DFT results

Calculations on a (10-11) film of RhRu (film thickness ca. 9 Å, Miller–Bravais indices {20-21} in the hexagonal parent, Pt substitution at the outermost Rh positions) with PBEsol yield a work function Φ of 5.13 eV. Calculations on the (11-20) GaZnSr surface (space group P6_3/mmc) (slab thickness = 4.5 Å) with PBEsol yield a work function Φ of 3.12 eV.